When a rearranged model of amorphous Al2O3 with OH termination in which bromine replaces 0.9 OH groups per square nanometer (simulation cell with a 1.11 nm² cross-section parallel to the surface) is calculated with r2SCAN+rVV10 (remark: from a provisional projection; one patch of a glass that a learned potential made), the mean Br-Al ICOHP (added Br bonded to 1 Al) is -6.15 eV and the mean Br-Al bond order ICOBI (added Br bonded to 1 Al) is 0.78.